{"formula": "shorted FeCAP made of (111)-oriented Pca21 Hf0.5Zr0.5O2 and Ru(0001) electrodes", "case": "6 cation planes thick, ordered alloy, hcp Ru strained to fit the film, abrupt single-domain model, polarization counted from cubic fluorite, with 1/2 F added for each outermost cation at its top interface, polarized away from the top interface, at the interface that the polarization points toward", "xc": "r2SCAN+rVV10", "remark": "not checked against measurements", "2D density of O(film)···Ru(electrode) close contacts [per nm²]": 6.6, "d_min(O_film–Ru_electrode) [angstrom]": 2.04, "average O(film)–Ru(electrode) bond length [angstrom]": 2.09, "2D density of Zr(film)···Ru(electrode) close contacts [per nm²]": 17.7, "d_min(Zr_film–Ru_electrode) [angstrom]": 2.95, "average Zr(film)–Ru(electrode) bond length [angstrom]": 3.40}